Calculated properties

## (0001) face of hexagonal-phase La2O3 after hydroxylation, with OH at an areal density of 10.0 nm⁻², surface O atom (bonded to 3 La, and to Al of the adsorbate; 0.3 Å below the adsorbate-free surface's top heavy atom) beside the adsorbed product of the step O-H* + AlCl3 → O-AlCl2* + HCl, surface coverage 0.83 nm⁻²
PBEsol ΔSCF on r2SCAN+rVV10 geometries results
remark: its lab check passed, but had no case like this; one of several forms of this termination; the surface is metastable, as it has a lower form; the product may have lower forms; a little less sure, as it converged slowly
EB(O 1s) (adsorbate-free surface E_vac = 0, calibrated to one experimental line): 533.05 eV

## aluminum nitride (AlN), Al-site P, total magnetic moment 1 μB for q = -3 and 0 μB for q = -4
HSE06 results
remark: one charge is never the lowest (negative U); an unsure charge correction; such values missed their lab check
emission bandwidth at 0 K for hole capture by a center of charge -4: 0.53 eV